First-principles data

Formula	Case	Functional	Shortest oxygen–copper distance, from the molecule to the surface [angstrom]	z(Ru, precursor) − z(top heavy atom, undisturbed layer) [angstrom]	net Bader charge on the adsorbed molecule [e]
clean Cu(111)	RuO4 adsorbed on a full inhibitor layer of hexafluoroacetylacetone (enol) (bound by Hhfac → C5HO2F6* + ½ H2; 2.7 per nm²), less one molecule per cell,, slab cell with a surface area of 1.48 nm²	r2SCAN+rVV10	1.96	-2.5	-1.93